First-principles data

crystal & system & functional & remark & reaction energy (from the separated reactants to the adsorbed products) [eV] \\
\hline
amorphous HfO2 with 6.7 OH per nm² & reaction [C5HF6O2]* + HfCl4 → Cl* + [C5HF6O2]HfCl3* at a full inhibitor layer of hexafluoroacetylacetone (enol) (bound by Hhfac + OH* → C5HO2F6* + H2O; 2.5 per nm²), less one molecule per cell,, 1.19 nm² cell & optB88-vdW//r2SCAN+rVV10 & not checked against measurements; in the adsorbed product the ligand only bridges to the surface; one patch of a glass that a learned potential made; the reference layer relaxed to a lower form & -1.23 \\